[transition-state theory on r2SCAN+rVV10] α-cristobalite SiO2(101) with 4.9 single silanols per nm², reaction O-Si(OEt)3* + N2H4 → O-Si(OEt)2(NHNH2)* + EtOH (co-reactant's ligand exchange; following O-H* + Si(OEt)4 → O-Si(OEt)3* + EtOH; the grafted Si is bonded to one O of the surface), 1.63 nm² cell (remark: this method missed its lab check on barriers; a higher saddle may lie on the way; the products lie above the transition state): log10 reaction rate (s⁻¹ per free site, from the gas, 1 Torr, 200 °C) = -3.7, log10 reaction rate (s⁻¹ per free site, from the gas, 1 Torr, 300 °C) = -3.0, log10 reaction rate (s⁻¹ per free site, from the gas, 1 Torr, 400 °C) = -2.4, log10 k for the surface reaction of the adsorbed reactant (k in s⁻¹, 100 °C) = -5.1, log10 k for the surface reaction of the adsorbed reactant (k in s⁻¹, 200 °C) = -1.7, log10 k for the surface reaction of the adsorbed reactant (k in s⁻¹, 300 °C) = 0.6
[transition-state theory on RPBE//r2SCAN+rVV10] clean Ge(111)-2×2 with adatoms, reaction PCl3(g) → PCl2* + Cl* (dissociative adsorption; PCl2 goes to the Ge adatom and Cl to the Ge rest atom) at an adatom and the nearest rest atom (bare Ge and bare Ge), 1.66 nm² cell (remark: r2SCAN+rVV10 missed its lab check on barriers; a barrierless path may exist): base-10 logarithm of the per-site rate (s⁻¹, per free site) of barrier crossing from the gas at 1 Torr and 300 °C = -5.7, base-10 logarithm of the per-site rate (s⁻¹, per free site) of barrier crossing from the gas at 1 Torr and 400 °C = -4.6, base-10 logarithm of the per-site rate (s⁻¹, per free site) of barrier crossing from the gas at 1 Torr and 500 °C = -3.8
[transition-state theory on HSE06-D3(BJ)//r2SCAN+rVV10] Si(110) surface with each topmost Si atom bonded to one H atom, etch step (*Si)(*SiH)2Si• + NF3(g) → (*Si)(*SiH)2SiF + NF2(g) (the dangling bond taking F from NF3), 1.25 nm² cell (remark: this method missed its lab check on barriers; semilocal DFT tends to lower or remove radicals' barriers): log10 reaction rate (s⁻¹ per free site, from gas, 1 Torr, 25 °C) = 0.0, log10 reaction rate (s⁻¹ per free site, from gas, 1 Torr, 250 °C) = 1.4, log10 reaction rate (s⁻¹ per free site, from gas, 1 Torr, 600 °C) = 2.4, log₁₀ of the surface reaction rate constant k (s⁻¹) from the adsorbed state at 25 °C = 9.1